First-principles data

We ran r²SCAN+U+rVV10 on Tl2AgCuCl6 in #139 and found that its quadrupole coupling size (Cu) is 41.8 MHz and its highest NQR line (Cu) is 21.0 MHz.

We ran DFT-r2SCAN on CaSc2AlO in #123 and found that its quadrupole coupling size (Sc) is 14.4 MHz, its highest NQR line (Sc) is 2.77 MHz, its field gradient Vzz (Al) is 0.49 ×10²¹ V/m², its field gradient's asymmetry (Al) is 0.00, its quadrupole coupling size (Al) is 1.75 MHz and its highest NQR line (Al) is 0.525 MHz.

We ran r²SCAN+rVV10 on BaCeCuTeS2 in #63 and found that its quadrupole coupling size (Cu) is 10.6 MHz, its highest NQR line (Cu) is 6.00 MHz, its field gradient Vzz (Te) is -11.8 ×10²¹ V/m², its field gradient's asymmetry (Te) is 0.31, its field gradient Vzz (S) is 4.95 ×10²¹ V/m² and its field gradient's asymmetry (S) is 0.14.

We ran DFT-r2SCAN on Ca5Mg2Al in #55 and found that its quadrupole coupling size (Al) is 4.98 MHz and its highest NQR line (Al) is 1.49 MHz.

When Ti4CrSi3 in I4/mcm is calculated with DFT-r2SCAN, the quadrupole coupling size (Cr) is 8.14 MHz and the highest NQR line (Cr) is 4.09 MHz.

When Ba8In2Ga in #12 is calculated with DFT-r2SCAN, the quadrupole coupling size (Ga) is 10.1 MHz and the highest NQR line (Ga) is 5.07 MHz.

When Rb4La3SbS8 in #166 is calculated with r²SCAN+rVV10, the quadrupole coupling size (Sb) is 34.4 MHz and the highest NQR line (Sb) is 10.3 MHz.

When GaGeS in #166 is calculated with r²SCAN+rVV10, the quadrupole coupling size (Ge) is 7.85 MHz, the highest NQR line (Ge) is 1.31 MHz, the field gradient Vzz (S) is -9.56 ×10²¹ V/m², the field gradient's asymmetry (S) is 0.00, the quadrupole coupling size (S) is 16.0 MHz and the highest NQR line (S) is 8.02 MHz.

When C6H6ClNO2 in P21/m is calculated with r²SCAN+rVV10, the quadrupole coupling size (Cl) is 8.90 MHz and the highest NQR line (Cl) is 4.83 MHz.

When LaAuZn2Ge in Imm2 is calculated with DFT-r2SCAN, the quadrupole coupling size (Ge) is 20.3 MHz and the highest NQR line (Ge) is 3.33 MHz.

We ran DFT-r2SCAN on Mn2Au8Al in C2/m and found that its quadrupole coupling size (Al) is 2.48 MHz and its highest NQR line (Al) is 0.668 MHz.

When YAg2Al2 in #139 is calculated with DFT-r2SCAN, the quadrupole coupling size (Al) is 2.81 MHz and the highest NQR line (Al) is 0.842 MHz.

We ran r²SCAN+rVV10 on C9H11NOS in #2 and found that its quadrupole coupling size (N) is 3.75 MHz, its highest NQR line (N) is 3.17 MHz, its field gradient Vzz (S) is 20.3 ×10²¹ V/m², its field gradient's asymmetry (S) is 0.72, its quadrupole coupling size (S) is 34.1 MHz and its highest NQR line (S) is 18.4 MHz.

We ran DFT-r2SCAN on Zr4NiPd in #124 and found that its quadrupole coupling size (Ni) is 7.25 MHz, its highest NQR line (Ni) is 3.63 MHz, its field gradient Vzz (Pd) is -8.04 ×10²¹ V/m², its field gradient's asymmetry (Pd) is 0.00, its quadrupole coupling size (Pd) is 128 MHz and its highest NQR line (Pd) is 38.5 MHz.

When CuAl2-type dichromium boride is calculated with DFT-r2SCAN, the quadrupole coupling size (B) is 1.10 MHz and the highest NQR line (B) is 0.550 MHz.

When VPdAu in #15 is calculated with DFT-r2SCAN, the quadrupole coupling size (Pd) is 52.2 MHz and the highest NQR line (Pd) is 14.3 MHz.